W(110) (bare) against a-Si3N4 terminated by NH2 at 4.3 per nm² and NH at 4.3 per nm², initial uptake of tetrakis(dimethylamido)hafnium after the inhibitor 1-hexyne (100 Pa; a full layer wherever it stays), precursor at 10 Pa / transition-state theory on rev-vdW-DF2//r2SCAN+rVV10 (no better than guessing on published processes) (remark: this method missed its lab check on sticking probabilities; first steps on ideal surfaces, not a film's selectivity; one patch of a glass that a learned potential made; the slab has a lower form; this approach missed its lab check on selectivity; uptake on W(110) is rough) / base-10 logarithm of the uptake rate on W(110) relative to Si3N4 at 150 °C -60.3 / base-10 logarithm of the uptake rate on W(110) relative to Si3N4 at 250 °C -48.8 / base-10 logarithm of the uptake rate on W(110) relative to Si3N4 at 350 °C -40.9